{"formula": "bare Mo(110) versus amorphous SiO2 with 4.1 OH per nm²", "case": "initial uptake of MoCl5 after the inhibitor pyrrole (100 Pa; a layer with a one-molecule gap in each cell wherever it stays), precursor at 10 Pa", "xc": "transition-state theory on r2SCAN+rVV10 (no better than guessing on published processes)", "remark": "this method missed its lab check on sticking probabilities; first steps on ideal surfaces, not a film's selectivity; one patch of a glass that a learned potential made; the slab has a lower form; this approach missed its lab check on selectivity; uptake on Mo(110) is rough; uptake on SiO2 is rough", "log10(R_Mo(110)/R_SiO2) for uptake at 250 °C": 1.0, "log10(R_Mo(110)/R_SiO2) for uptake at 400 °C": 1.8, "log10(R_Mo(110)/R_SiO2) for uptake at 550 °C": 2.2}